First-principles data

Os$_7$Ru$_2$As$_6$ in R3 by DFT (PBEsol) → density of states within about 0.4 eV of the Fermi level 0.706 states/eV per atom, energy of mixing from Ru3As2 and Os3As2 in the P-3m1 structure 0.988 meV/atom
MnMo5Ru2C4N4 in Cm, middle pair by HSE06 hybrid DFT → density of states within about 0.4 eV of the Fermi level 0.310 states/eV per atom
tetratantalum hafnium pentacarbide in I4/m, S at the C position (next to 2 Hf and 4 Ta), substitution level 1/15 by DFT (PBEsol) → density of states within about 0.4 eV of the Fermi level 0.320 states/eV per atom
SnSi$_4$C$_3$Ge$_2$ in P3m1, As at the C position (next to 1 Si), substitution level 1/9 by DFT-LDA → density of states within about 0.4 eV of the Fermi level 0.179 states/eV per atom
TaReSi in P31m by HSE06 hybrid DFT → density of states within about 0.4 eV of the Fermi level 0.458 states/eV per atom
Ta$_2$Sn$_3$S$_2$Se$_8$ in P3m1, neutral Se vacancy defect (site 6 of 8), 45 atoms per supercell by SCAN+rVV10 → density of states within about 0.4 eV of the Fermi level 0.306 states/eV per atom
Fr$_2$CuF$_5$ in P4/mmm by BLYP+U (remark: doubtful: the cell's symmetry or starting geometry may have kept it from a lower structure) → density of states within about 0.4 eV of the Fermi level 0.115 states/eV per atom, spin polarisation near the Fermi level -46.17 %
SnMoTe$_4$ in P$\bar{6}$m2, neutral Sn self-interstitial, 24 atoms per supercell by r2SCAN meta-GGA → density of states within about 0.4 eV of the Fermi level 0.335 states/eV per atom
Mo$_8$P$_5$ in Pm, neutral Mo vacancy defect (site 5 of 8), 26 atoms per supercell by SG4 → density of states within about 0.4 eV of the Fermi level 0.600 states/eV per atom
Ca$_2$AgIn$_8$ in P4/mmm, Ge at the In position (site 2 of 3), substitution level 1/32 by BEEF-vdW → density of states within about 0.4 eV of the Fermi level 0.445 states/eV per atom
AlIn3N3As in Pm by r²SCAN+rVV10 → density of states within about 0.4 eV of the Fermi level 0.076 states/eV per atom
SrCaInN in Cmcm, Pb at the Ca position, substitution level 1/8 by r²SCAN+SOC → density of states within about 0.4 eV of the Fermi level 0.294 states/eV per atom
FeAl$_2$ in P4/mmm, Zn at the Fe position, substitution level 1/8 by r2SCAN meta-GGA (remark: doubtful: the cell isn't fully relaxed) → density of states within about 0.4 eV of the Fermi level 0.463 states/eV per atom, spin polarisation near the Fermi level -10.99 %, net spin moment of the cell 8.901 μB, largest spin moment on one atom 1.844 μB
(10$\bar{1}$0) PtAu surface in P6$_3$/mmc, 12.1-Å-thick slab by HSE06 hybrid DFT → density of states within about 0.4 eV of the Fermi level 0.498 states/eV per atom
YbAg$_2$Si$_2$ in I4/mmm by HSE12s → density of states within about 0.4 eV of the Fermi level 0.262 states/eV per atom
Pt$_7$Ag$_5$ in P2/m, Au at the Ag position (next to 5 Ag and 7 Pt), substitution level 1/10 by HSE06 hybrid DFT → density of states within about 0.4 eV of the Fermi level 0.579 states/eV per atom
bcc vanadium metal, substitutional Ti impurity, substitution level 1/32 by DFT (PBEsol) → density of states within about 0.4 eV of the Fermi level 1.611 states/eV per atom
Hf$_3$GaC$_2$ in P6$_3$/mmc, neutral antisite Ga on the C sublattice, 36 atoms per supercell by DFT (PBEsol) → density of states within about 0.4 eV of the Fermi level 0.310 states/eV per atom
UNi$_4$Zn in F$\bar{4}$3m, neutral U vacancy defect, 24 atoms per supercell by HSE06 hybrid DFT → density of states within about 0.4 eV of the Fermi level 0.604 states/eV per atom
Ga$_5$AlN$_3$As$_3$ in P31m, Sn at the As position (next to 1 Al and 3 Ga), substitution level 1/9 by r2SCAN meta-GGA → density of states within about 0.4 eV of the Fermi level 0.152 states/eV per atom
Sr$_2$Ni$_2$As$_2$N in C2/m, Sn at the As position, substitution level 1/8 by mBEEF → density of states within about 0.4 eV of the Fermi level 0.552 states/eV per atom
Ba$_2$TaRuO$_6$ in Fm$\bar{3}$m, Sb at the Ta position, substitution level 1/4 by r2SCAN meta-GGA → density of states within about 0.4 eV of the Fermi level 0.258 states/eV per atom, spin polarisation near the Fermi level -77.02 %, net spin moment of the cell 4.021 μB, largest spin moment on one atom 0.735 μB
Sc$_2$HfZr$_4$Ti in P4/mmm, neutral O interstitial, 32 atoms per supercell by WC → density of states within about 0.4 eV of the Fermi level 1.388 states/eV per atom
Ta$_2$Nb$_4$As$_3$P$_3$ in Cm, neutral Ta vacancy defect (next to 2 As and 4 P), 36 atoms per supercell by HSE06 hybrid DFT → density of states within about 0.4 eV of the Fermi level 0.275 states/eV per atom
ZnGa$_4$Al$_5$ in P$\bar{1}$ by HSE12s → density of states within about 0.4 eV of the Fermi level 0.322 states/eV per atom
Ta2AgAl3 in P63/mmc, neutral Ag-on-Ta antisite, 36-atom cell by r2SCAN meta-GGA → density of states within about 0.4 eV of the Fermi level 0.309 states/eV per atom
TiTaCr$_4$ in F$\bar{4}$3m, Hf at the Ti position, substitution level 1/4 by DFT (PBEsol) → density of states within about 0.4 eV of the Fermi level 0.770 states/eV per atom
SrPdSn$_3$ in I4mm, Ba at the Sr position, substitution level 1/5 by r2SCAN meta-GGA → density of states within about 0.4 eV of the Fermi level 0.312 states/eV per atom
Ta$_7$Ru$_6$B$_8$ in P6/m, Ga at the B position (6-fold site), substitution level 1/16 by MS-B86bl → density of states within about 0.4 eV of the Fermi level 0.411 states/eV per atom
HfTiZr$_4$Ga$_4$ in P4/m by WC → density of states within about 0.4 eV of the Fermi level 1.017 states/eV per atom, spin polarisation near the Fermi level -0.41 %, largest spin moment on one atom 0.849 μB
Ni6Ga8Al in R-3, Zn substituting for Ga (6-fold site), 1 in 16 by HSE06 hybrid DFT → density of states within about 0.4 eV of the Fermi level 0.219 states/eV per atom
In$_3$Ga$_3$P$_4$Sb$_2$ in P1, neutral Sb self-interstitial, 36 atoms per supercell by DFT-LDA → density of states within about 0.4 eV of the Fermi level 0.153 states/eV per atom